LAK on r2SCAN geometries gives an O atom (bonded to 1 Ga and 3 Zn; 3.51 Å from the defect) at an O vacancy (charge +2; the missing O was bonded to 1 In, 1 Ga and 1 Zn; nearest metals Zn at 2.2 Å, Ga at 2.5 Å, In at 2.7 Å, Ga at 3.2 Å and In at 3.4 Å) in a-InGaZnO4 model prepared by cooling at 3 K/ps (remark: such values missed their lab check; a learned potential made the glass) an oxygen-17 quadrupolar coupling C_Q of 1.35 MHz.